Computed values

hydroxylated monoclinic HfO2(-111), with 2.3 terminal OH and 2.3 bridging OH per nm², band of the bend of OH bonded to two Hf (the 3rd highest in wavenumber of 4 such; one mode per cell) at the reacting site after the step O-H* + O-Hf(OH)3* → (O)2Hf(OH)2* + H2O (earlier: HfCl4 binds at O-H and loses Cl as HCl, then H2O replaces the grafted group's Cl with OH, releasing HCl (three times)), 1.3 nm² cell
functional: rev-vdW-DF2
remark: such values missed their lab check in r2SCAN+rVV10; the product may have lower forms
harmonic normal-mode frequency: 769 cm-1

bare Rh(111), band of the antisymmetric Ti-Cl stretch of Cl bonded to Rh and Ti (one mode per cell) at the reacting site after the step TiCl3* → TiCl2* + Cl* (earlier: TiCl4 dissociates at its bond to Cl), 1.0 nm² cell
functional: r2SCAN+rVV10
remark: such values missed their lab check in r2SCAN+rVV10; the product may have lower forms
harmonic normal-mode frequency: 389 cm-1

a-SiO2 with 4.1 surface OH sites per nm², band of the Si-O stretch of OH bonded to Si (the 2nd highest in wavenumber of 3 such; one mode per cell) at the reacting site after the step (O)2Hf(NEtMe)2* + H2O → (O)2Hf(NEtMe)(OH)* + HNEtMe (earlier: Hf(NEtMe)4 binds at O-H and loses NEtMe as HNEtMe, then the grafted group loses NEtMe as HNEtMe to another O-H), slab model with a cell area of 1.5 nm²
functional: DFT (PBEsol)
remark: such values missed their lab check in r2SCAN+rVV10; one small patch, and a learned potential made the glass; the product may have lower forms
harmonic normal-mode frequency: 1003 cm-1

α-quartz GeO2, substitutional silicon impurity at the germanium site paired with a substitutional aluminum impurity at the germanium site, charge -1, C1 symmetry, local vibrational mode: the 2nd highest of 11, mostly of atoms other than the defect's Si and Al
functional: DFT (r2SCAN)
remark: its lab check passed, but had no case like this; may lie within the host's longitudinal optical band
mode frequency (harmonic): 1010 cm-1
harmonic vibrational frequency with silicon-30 substituted for the defect's silicon-28 atom: 1008 cm-1

a-InGaZnO4 with 6.9 surface OH sites per nm², band of the Ga-O stretch of OH bonded to Ga (one mode per cell) at the reacting site before the step O-H* + O-SiH3* → (O)2SiH2* + H2 (earlier: SiH3(NiPr2) binds at O-H and loses NiPr2 as HNiPr2), slab model with a cell area of 1.2 nm²
functional: DFT (PBEsol)
remark: such values missed their lab check in r2SCAN+rVV10; one small patch, and a learned potential made the glass
harmonic normal-mode frequency: 594 cm-1

wurtzite GaN [P63mc], B on Ga's site next to In on Ga's site, charge 0, C1 symmetry, local vibrational mode: the 5th highest of 7 found about its light atoms, in a phonon gap
functional: DFT (r2SCAN)
remark: its lab check passed, but had no case like this; the defect has a further local mode, which wasn't calculated
mode frequency (harmonic): 463 cm-1
harmonic LVM frequency for ¹⁰B instead of ¹¹B at the defect B site: 467 cm-1

hydroxyl-terminated hexagonal La2O3(0001) with a surface OH density of 10.0 nm⁻², band of the Hf-O stretch of O bonded to Hf and three La (mixed with the La-O stretch of O bonded to Hf and three La; one mode per cell) at the reacting site before the step O-HfCl3* + H2O → O-HfCl2(OH)* + HCl (earlier: HfCl4 binds at O-H and loses Cl as HCl), slab model with a cell area of 1.2 nm²
functional: rev-vdW-DF2
remark: such values missed their lab check in r2SCAN+rVV10; one of several forms of this termination
harmonic normal-mode frequency: 633 cm-1

α-Al2O3 [R-3c], Mg on Al's site next to N on O's site, charge +3, C1 symmetry, local vibrational mode: the 2nd highest of 2, an asymmetric O-N-O stretch
functional: PBEsol at r2SCAN's lattice
remark: its lab check passed, but had no case like this
mode frequency (harmonic): 968 cm-1